Calculated properties

ordered Ga0.2Al0.8N in I-4, No. 82, +3% uniaxial strain along [110] / PBEsol+D3(BJ) / computed minimum vertical band gap 3.558 eV
Pt2S3 in R-3m, No. 166, at 3 GPa / rev-vdW-DF2 / density of states within about 0.2 eV of the Fermi energy 0.252 states/eV per atom
Co6GaAl5 in Cmmm, No. 65 / DFT-PBEsol / lowest Γ-point phonon frequency excluding acoustic modes (imaginary reported as negative) 148.2 cm-1
NpFe2Si2 in I4/mmm, No. 139, +4.5% biaxial strain in the (001) plane / DFT-PBEsol (remark: doubtful) / half-trace of the in-plane stress tensor (compression negative) 13.17 GPa